DFT results

When the F–vacancy complex (F<sub>O</sub>–v<sub>Ga</sub>) in β-gallium sesquioxide (charge +1, spin 3/2, on the Ga site with 4 O at a mean 1.84 Å and the O site with 3 Ga at a mean 1.91 Å, about Cs symmetry, nucleus: Ga with 6 O at 1.91 to 2.06 Å, 3.42 Å from the atom with the most spin, mean of 2 alike) is calculated with PBEsol on HSE06 geometries (remark: the ground state is unsure; the isotropic part lacks core polarization), the isotropic hf interaction constant a of ⁶⁹Ga is -30.0 MHz and the axial hyperfine coupling constant b of ⁶⁹Ga (with A∥ = a + 2b) is 0.35 MHz.
When a Mn dopant on a Ga site in α-gallium mononitride (charge +2, spin 1, about C3v symmetry, nucleus: Ga with 4 N at 1.92 to 2.05 Å, 3.21 Å from the atom with the most spin, mean of 9 alike) is calculated with DD-PBE0 on HSE06 geometries (remark: the isotropic part lacks core polarization), the isotropic hf interaction constant a of ⁶⁹Ga is 24.1 MHz and the axial hyperfine coupling constant b of ⁶⁹Ga (with A∥ = a + 2b) is 1.95 MHz.